formula, symmetry, system, theory, remark, result
Nb4Co3PtGe4, Pm, -, SevenNet-l3i5 (machine-learned potential), -, ΔHf -0.51 eV/atom
BeCd3S2Te2, R3m, "(11-20) surface, 10.5 Å film", DFT (r2SCAN), -, CBM depth below vacuum 3.92 eV
Cs3HSe2O8, C2/m, "potassium substituting for cesium (K_Cs) (9-fold site), 1/6 substitution", hybrid DFT (HSE06), doubtful: the result may have an error that comes from the set-up or the analysis, "⟨dNN⟩ (dopant site, 9-fold coordination) 3.155 Å"
CaLaCo4As4, P4/mmm, -, PET-OMat-S (machine-learned potential), -, Voigt–Reuss–Hill shear modulus 43.09 GPa; E_VRH 110.8 GPa; elastic constant C11 177.8 GPa; elastic constant C12 43.90 GPa; elastic constant C13 68.31 GPa; elastic constant C33 89.91 GPa
In4SSe2Te3, Cm, -, r2SCAN+D3(BJ), -, DOS near EF (about ±0.4 eV) 0.118 states/eV per atom
LaTiPt2Zn, I-4m2, "(100) surface, 6.0 Å slab", PBEsol+DMFT, -, largest screened d-shell local moment in the paramagnetic phase 0.365 Bohr magnetons; max. instantaneous d moment 1.679 Bohr magnetons; quasiparticle mass enhancement 1/Z 1.157
Be2Ru, P63/mmc, "(10-10) surface, 11.2 Å slab", hybrid DFT (HSE06), -, work function φ 4.54 eV
Pd2CuSn, Pmmm, "gold substituting for palladium (Au_Pd) (site 3 of 5), with 12.5% gold", SCAN+rVV10, -, DOS near EF (about ±0.4 eV) 0.443 states/eV per atom